Calculated properties

Q: What does optB88-vdW give for La3Tl3Se2STe3 (Cm, monoclinic)?
A: The hole mass (harmonic mean over directions) is 0.337 m_e and the energy of mixing from LaTlSeTe and LaTlSTe in the R3m structure is 0.633 meV/atom.

Task: estimate the BLYP result for K3Ta2PO9 (P-3m1, trigonal).
Answer: hole mass (harmonic mean over directions) 1.368 m_e

Task: estimate the DFT (PBEsol) result for ZnGePAs (Cc, monoclinic).
Answer: hole mass (harmonic mean over directions) 0.132 m_e, shear modulus (Hill average) 45.48 GPa, Young's modulus (Hill average) 113.6 GPa, highest zone-centre vibration of the computed cell 368.9 cm⁻¹, Poisson's ratio (Hill average) 0.249 and longitudinal speed of sound in a polycrystal 5.310 km/s

Task: estimate the optB88-vdW result for BaCd2F6 (Immm, orthorhombic) (remark: doubtful).
Answer: hole mass (harmonic mean over directions) 5.438 m_e

Task: estimate the r²SCAN+D3(BJ)-ATM result for MgCd2Zn3Se6 (Cm, monoclinic).
Answer: hole mass (harmonic mean over directions) 0.355 m_e

Q: What does DFT (PBEsol) give for BaAl2ZrO6 (P-3m1, trigonal)?
A: The hole mass (harmonic mean over directions) is 1.357 m_e.

Task: estimate the r2SCAN meta-GGA result for Mg2Au4SeS7 (P1, triclinic) (remark: doubtful).
Answer: hole mass (harmonic mean over directions) 1.059 m_e

Q: What does DFT-LDA give for Cs3K3BrCl2I3 (Cm)?
A: The hole mass (harmonic mean over directions) is 1.207 m_e and the energy of mixing from CsKBrI and CsKClI in the R3m structure is 1.233 meV/atom.

Task: estimate the DFT-LDA result for LiTaPtZn (F-43m, cubic).
Answer: hole mass (harmonic mean over directions) 0.297 m_e

Task: estimate the DFT (PBEsol) result for NaZnIrH6 (F-43m, cubic).
Answer: hole mass (harmonic mean over directions) 0.659 m_e

Q: What does DFT-LDA give for Cu3InRh2O6 (C2/m, monoclinic) (remark: doubtful)?
A: The hole mass (harmonic mean over directions) is 2.031 m_e.

Task: estimate the DFT (PBEsol) result for Al3GaO4 (P1, triclinic).
Answer: hole mass (harmonic mean over directions) 1.399 m_e, shear modulus (Hill average) 41.29 GPa, Young's modulus (Hill average) 108.5 GPa, highest zone-centre vibration of the computed cell 731.8 cm⁻¹, energy of mixing from GaO and AlO in the Imm2 structure -24.69 meV/atom and Poisson's ratio (Hill average) 0.314

Task: estimate the TASK result for TlCdInCl6 (P312, trigonal).
Answer: hole mass (harmonic mean over directions) 1.006 m_e

Task: estimate the rVV10 result for Nb3VO10 (Pm, monoclinic) (remark: doubtful).
Answer: hole mass (harmonic mean over directions) 2.350 m_e

Q: What does r2SCAN meta-GGA give for MgGeS2 (R-3m, rhombohedral)?
A: The hole mass (harmonic mean over directions) is 0.552 m_e.

Task: estimate the r2SCAN meta-GGA result for Tl2SCl4IBr (I4mm).
Answer: hole mass (harmonic mean over directions) 0.779 m_e

Q: What does rev-vdW-DF2 give for RbK2NaI4 (P2/m, monoclinic)?
A: The hole mass (harmonic mean over directions) is 0.906 m_e.

Q: What does DFT (PBEsol) give for HgZn4STe4 (I-4, tetragonal)?
A: The hole mass (harmonic mean over directions) is 0.177 m_e, the shear modulus (Hill average) is 23.22 GPa, the Young's modulus (Hill average) is 60.72 GPa, the elastic constant C11 is 78.30 GPa and the elastic constant C12 is 36.52 GPa.

Task: estimate the DFT-LDA result for Cd8S6TeSe (Pm, monoclinic).
Answer: hole mass (harmonic mean over directions) 0.250 m_e

Task: estimate the DFT (PBEsol) result for YPO2S (P3m1, trigonal).
Answer: hole mass (harmonic mean over directions) 0.897 m_e

Task: estimate the r²SCAN+rVV10 result for CuAgB2O4 (C2).
Answer: hole mass (harmonic mean over directions) 2.586 m_e and energy of mixing from AgBO2 and CuBO2 in the C2/c structure 26.60 meV/atom

Q: What does r²SCAN+D3(BJ)-ATM give for Cd5HgSe2Te4 (C2, monoclinic)?
A: The hole mass (harmonic mean over directions) is 0.180 m_e and the energy of mixing from Hg3SeTe2 and Cd3SeTe2 in the I-4m2 structure is 5.564 meV/atom.

Q: What does r²SCAN+D3(BJ) give for K2CsSbO4 (I-4, tetragonal) (remark: doubtful)?
A: The hole mass (harmonic mean over directions) is 2.968 m_e.

Task: estimate the DFT (PBEsol) result for Rb2H2SSe (Pm).
Answer: hole mass (harmonic mean over directions) 0.934 m_e

Task: estimate the r²SCAN+rVV10 result for MgGa2SnN4 (I-42m, tetragonal).
Answer: hole mass (harmonic mean over directions) 0.418 m_e

Task: estimate the r2SCAN meta-GGA result for RbBe2F5 (C2, monoclinic) (remark: doubtful).
Answer: hole mass (harmonic mean over directions) 4.625 m_e

Task: estimate the r2SCAN meta-GGA result for SrCa3O8 (P2).
Answer: hole mass (harmonic mean over directions) 1.510 m_e, highest zone-centre vibration of the computed cell 890.4 cm⁻¹ and energy of mixing from SrO2 and CaO2 in the C2/c structure 12.11 meV/atom

Q: What does DFT (PBEsol) give for AlGa2NO7 (Cm, monoclinic)?
A: The hole mass (harmonic mean over directions) is 2.621 m_e.

Task: estimate the TM result for YHfTaO6 (P4_2nm, tetragonal).
Answer: hole mass (harmonic mean over directions) 2.301 m_e

Task: estimate the r2SCAN meta-GGA result for Na3Br2Cl (Cmcm).
Answer: hole mass (harmonic mean over directions) 1.363 m_e

Task: estimate the DFT (PBEsol) result for Y2Cl3I3 (P-6, hexagonal).
Answer: hole mass (harmonic mean over directions) 0.574 m_e

Q: What does LDA+U give for BaSrZnMoO6 (F-43m) (remark: doubtful)?
A: The hole mass (harmonic mean over directions) is 1.446 m_e.